We ran DFT-r2SCAN on substitutional platinum on the aluminum site in alpha-aluminium oxide (charge -3, atom: O with 3 Al at 1.78 to 1.88 Å, 1 Pt at 1.96 Å and 1 O at 2.23 Å, 2.0 Å from the defect) and found that its ground-state q_Bader(O) is -1.51 e and its Δq_Bader(O) relative to the pristine bulk is 0.16 e.
When substitutional lanthanum on the magnesium site in magnesia is calculated with DFT-r2SCAN, the Q_Bader(La), q = +1 is 1.93 e.
We ran transition-state theory on RPBE-D3(0) on r²SCAN+rVV10 geometries on one Br atom on free-standing monolayer h-BN with a four-atom hole (one N and its three neighbours) whose 6 rim atoms are replaced by O (remark: not checked against measurements; the atom probably desorbs more easily than it passes; rough, by a factor of ten or more; no tunnelling) and found that its lg(k_cross/s⁻¹) for the barrier through the sheet (from the landing site, 25 °C) is -21.9 and its lg(k_cross/s⁻¹) for the barrier through the sheet (from the landing site, 400 °C) is -3.5.
When the dissociation of CFI2 into CFI and I in the gas phase is calculated with CCSD(T)//ωB97X-D3(BJ) (remark: not checked against measurements), the bond dissociation energy at 0 K is 1.35 eV.
When rutile TiO2 with 2 Y for Ti and 1 O vacancy in 8 formula units (lowest arrangement found, (110) film at -2% biaxial strain, space group P1, the ideal rutile cell's axes a ≤ b) is calculated with DFT (LDA) (remark: not checked against measurements; for one orientation of the dopants; the cell is polar, so this may be a frozen ferroelectric's response; undoped rutile TiO2 comes out much too soft; includes local shifts around the defects), the ionic dipole moment per unit volume from formal charges is 7.7 μC cm⁻².
When ReBe2 (space group P63/mmc) (r2SCAN structure) is calculated with r²SCAN with spin–orbit coupling + Boltzmann transport with a constant mean free path (remark: not checked against measurements), the orbital magnetoresistance with the field perpendicular to the current (three-axis average, field × mean free path = 100 T nm) is 1.1 %, the orbital magnetoresistance with the field perpendicular to the current (three-axis average, field × mean free path = 1000 T nm) is 36 %, the three-axis-averaged longitudinal orbital magnetoresistance at Bλ = 100 T·nm is 0.41 % and the three-axis-averaged longitudinal orbital magnetoresistance at Bλ = 1000 T·nm is 11 %.
When pseudomorphic V on bare ZrN(100) is calculated with DFT-PBEsol (remark: the same calculation in r2SCAN+rVV10 missed its lab check on wetting), the energy per atom to add ML 1, referenced to strain-free bulk metal (negative if wetting) is 1.39 eV, the energy change per atom on transferring metal from its unstrained bulk to monolayer 2 is -0.63 eV, the energy change per atom on transferring metal from its unstrained bulk to monolayer 3 is 0.12 eV and the excess surface energy of the monolayer-covered substrate over the bare substrate, bulk-metal reference is 2.13 J m⁻².
When the gas-phase oxidative addition MoCp2 + SiH4 → MoH(SiH3)Cp2 is calculated with ωB97X-D3(BJ), the transition-state entropy at 298 K and 1 bar (relative to the separated reactants, triplet path) is -150.7 J/(mol K) and the zero-point contribution to the transition-state enthalpy (relative to the separated reactants, triplet path) is 7.8 kJ/mol.
When carbon (space group No. 194) (graphite-type structure, uniaxial tension along [10-10], all other stress components relaxed) is calculated with r²SCAN+rVV10, the ΔV/V_0 at 15% tensile strain is 14.5 %, the ΔV/V_0 at 17.5% tensile strain is 17.2 %, the ΔV/V_0 at 20% tensile strain is 19.2 %, the ΔV/V_0 at 22.5% tensile strain is 21.6 % and the ΔV/V_0 at 25% tensile strain is 24.1 %.
We ran DFT-r2SCAN on an O atom (bonded to 1 In and 2 Ga; 2.73 Å from the defect) at an O vacancy holding one H (charge +1; as H on metal; the missing O was bonded to 2 Ga and 1 Zn; nearest metals Ga at 1.7 Å, Ga at 1.9 Å, Zn at 2.0 Å, In at 3.2 Å and Zn at 3.4 Å) in amorphous 1:1:2 indium-gallium-zinc oxide (remark: such values missed their lab check; a learned potential made the glass) and found that its ¹⁷O QCC (C_Q) is 6.26 MHz and its quadrupole asymmetry parameter η is 0.08.
We ran r²SCAN-D4//ωB97X-D3(BJ) on the gas-phase dissociation WO2(OH)(OtBu) → WO2(OtBu) + OH (remark: not checked against measurements) and found that its bond dissociation energy at 0 K is 5.11 eV.
When LiAg2Ge (space group No. 225) (crystal structure from r2SCAN) is calculated with DFT-r2SCAN, the ballistic conductance per unit area across the (001) plane is 0.638 ×10¹⁵ S/m², the ballistic conductance per unit area across the (110) plane is 0.633 ×10¹⁵ S/m² and the ballistic conductance per unit area across the (111) plane is 0.639 ×10¹⁵ S/m².